HSE06 on r²SCAN geometries run on a-InGaZnO4 (cooling rate 3 K/ps), In atom (with a share of the trapped electrons; neighbours O at 2.14, 2.31 and 2.35 Å; nearest metal Zn at 2.77 Å; 2.56 Å from the defect) at interstitial H (charge -1; as a hydroxyl; nearest metals Ga at 2.4 Å, In at 2.6 Å, Ga at 2.7 Å, Ga at 2.9 Å and Zn at 3.1 Å) (remark: such values missed their lab check, which had only other elements; a learned potential made the glass; metals trap two of the electrons, and in HSE06 such forms are almost never as stable as charge +1) finished: C_Q(¹¹⁵In) = -302 MHz, electric-field-gradient (EFG) asymmetry η = 0.65
r²SCAN run on amorphous oxide of In and Ga in the atomic ratio 1:1, In atom (bonded to 6 O; 3.99 Å from the defect) at an O vacancy holding two H (charge +2; as one H on metal and a hydroxyl; the missing O was bonded to 2 In and 1 Ga; nearest metals Ga at 1.9 Å, In at 2.3 Å, In at 2.3 Å, Ga at 3.6 Å and In at 3.7 Å) (remark: such values missed their lab check, which had only other elements; a learned potential made the glass; the sign means little, as η is near 1) finished: C_Q(¹¹⁵In) = 175 MHz, electric-field-gradient (EFG) asymmetry η = 0.94
HSE06 on r²SCAN geometries run on amorphous In-Zn oxide (In:Zn = 1:1), In atom (bonded to 5 O; 3.13 Å from the defect) at an O vacancy (charge 0; the missing O was bonded to 2 In and 1 Zn; nearest metals In at 1.7 Å, Zn at 2.0 Å, In at 2.2 Å, In at 3.1 Å and Zn at 3.8 Å) (remark: such values missed their lab check, which had only other elements; a learned potential made the glass) finished: C_Q(¹¹⁵In) = -263 MHz
r²SCAN run on a-InGaZnO (In:Ga:Zn = 4:1:1), In atom (bonded to 6 O at 2.07 to 2.38 Å), defect-free, quenched sample 3 (remark: such values missed their lab check, which had only other elements; a learned potential made the glass) finished: C_Q(¹¹⁵In) = 205 MHz, electric-field-gradient (EFG) asymmetry η = 0.85
r²SCAN with semicore states run on a-InGaZnO (In:Ga:Zn = 4:2:3), In atom (bonded to 5 O at 2.12 to 2.16 Å) (the higher in coupling of 2 such), defect-free, quenched sample 6 (remark: such values missed their lab check, which had only other elements; a learned potential made the glass) finished: C_Q(¹¹⁵In) = 287 MHz
HSE06 on r²SCAN geometries run on amorphous In-Ga-Zn oxide (In:Ga:Zn = 3:1:1), In atom (bonded to 6 O; 3.27 Å from the defect) at interstitial H (charge -1; as a hydroxyl; nearest metals In at 2.7 Å, In at 2.7 Å, In at 3.0 Å, In at 3.3 Å and In at 3.5 Å) (remark: such values missed their lab check, which had only other elements; a learned potential made the glass; it may ionize in a larger cell; metals trap two of the electrons, and in HSE06 such forms are almost never as stable as charge +1) finished: C_Q(¹¹⁵In) = 209 MHz
r²SCAN with semicore states run on amorphous oxide of In and Ga in the atomic ratio 3:1, In atom (bonded to 6 O at 2.06 to 2.30 Å), defect-free, quenched sample 2 (remark: such values missed their lab check, which had only other elements; a learned potential made the glass) finished: C_Q(¹¹⁵In) = 227 MHz
HSE06 on r²SCAN geometries run on a-InGaZnO (In:Ga:Zn = 10:1:1), In atom (bonded to 6 O; 3.70 Å from the defect) at interstitial H (charge -1; as H on metal; nearest metals In at 1.8 Å, In at 2.1 Å, In at 2.8 Å, In at 2.8 Å and In at 2.8 Å) (remark: such values missed their lab check, which had only other elements; a learned potential made the glass; usually not the lowest form at this charge) finished: C_Q(¹¹⁵In) = 194 MHz
r²SCAN run on a-InGaZnO (In:Ga:Zn = 2:1:1), In atom (bonded to 6 O; 3.69 Å from the defect) at an O vacancy (charge 0; the missing O was bonded to 2 In, 1 Ga and 1 Zn; nearest metals Zn at 1.4 Å, In at 2.3 Å, In at 2.4 Å, Ga at 2.4 Å and Zn at 3.5 Å) (remark: such values missed their lab check, which had only other elements; a learned potential made the glass; it may ionize in a larger cell) finished: C_Q(¹¹⁵In) = 205 MHz, electric-field-gradient (EFG) asymmetry η = 0.29
HSE06 on r²SCAN geometries run on amorphous In-Ga-Zn oxide (In:Ga:Zn = 5:1:6), In atom (bonded to 6 O at 2.13 to 2.26 Å), defect-free, quenched sample 4 (remark: such values missed their lab check, which had only other elements; a learned potential made the glass) finished: C_Q(¹¹⁵In) = 186 MHz
LAK on r²SCAN geometries run on a-InGaZnO (In:Ga:Zn = 3:1:2), In atom (bonded to 5 O at 2.03 to 2.30 Å), defect-free, quenched sample 5 (remark: such values missed their lab check, which had only other elements; a learned potential made the glass) finished: C_Q(¹¹⁵In) = 144 MHz
LAK on r²SCAN geometries run on amorphous In-Ga-Zn oxide (In:Ga:Zn = 1:1:4), In atom (bonded to 6 O; 2.57 Å from the defect) at interstitial H (charge +1; as a hydroxyl; nearest metals Zn at 2.3 Å, Zn at 2.5 Å, Zn at 2.5 Å, In at 2.6 Å and Ga at 2.7 Å) (remark: such values missed their lab check, which had only other elements; a learned potential made the glass) finished: C_Q(¹¹⁵In) = -193 MHz
HSE06 on r²SCAN geometries run on amorphous In-Ga oxide (In:Ga = 2:1), In atom (bonded to 5 O; 2.61 Å from the defect) at interstitial H (charge -1; as H on metal; nearest metals In at 1.9 Å, Ga at 2.4 Å, In at 2.6 Å, Ga at 2.9 Å and In at 3.0 Å) (remark: such values missed their lab check, which had only other elements; a learned potential made the glass; usually not the lowest form at this charge) finished: C_Q(¹¹⁵In) = 185 MHz
LAK on r²SCAN geometries run on a-InGaZnO (In:Ga:Zn = 5:1:3), In atom (bonded to 5 O at 2.06 to 2.35 Å), defect-free, quenched sample 4 (remark: such values missed their lab check, which had only other elements; a learned potential made the glass) finished: C_Q(¹¹⁵In) = 158 MHz
r²SCAN run on a-InGaZnO (In:Ga:Zn = 2:1:2), In atom (bonded to 5 O; 3.78 Å from the defect) at interstitial H (charge +1; as a hydroxyl; nearest metals In at 2.6 Å, In at 2.7 Å, Zn at 2.7 Å, Zn at 2.8 Å and Zn at 3.0 Å) (remark: such values missed their lab check, which had only other elements; a learned potential made the glass; the sign means little, as η is near 1) finished: C_Q(¹¹⁵In) = 248 MHz, electric-field-gradient (EFG) asymmetry η = 0.95